Simulation summary

clean W(110) surface, reaction [C4H9S]* + Hf(MeCp)2Me2 → Me* + [C4H9S]Hf(MeCp)2Me (Hf(MeCp)2Me2 = dimethylbis(methylcyclopentadienyl)hafnium) at a full inhibitor layer of butanethiol (bound by BuSH → C4H9S* + ½ H2; 6.1 per nm²), less one molecule per cell,, cell footprint 1.48 nm², gas pressure set to 10 Pa / transition-state theory on optB88-vdW//r2SCAN+rVV10 (remark: not checked against measurements; from a constrained structure, not a true saddle; the reference layer relaxed to a lower form; with estimated vibrations) / log10 k_fwd (k_fwd in s⁻¹, adsorbed reactant) at 250 °C: -43.4
aminated m-HfO2(001) slab carrying bridge-bonded NH2 (3.8 nm⁻²) and bridge-bonded OH (3.8 nm⁻²), reaction O-H* + MoF6 → O-MoF5* + HF, cell footprint 1.06 nm², gas pressure set to 10 Pa / transition-state theory on optB88-vdW//r2SCAN+rVV10 (remark: not checked against measurements; the slab has a lower form) / −k_B d ln k_des/d(1/T) of the gaseous product at 250 °C: 0.59 eV / log10 k_des (k_des in s⁻¹) for the gaseous product at 250 °C: 10.7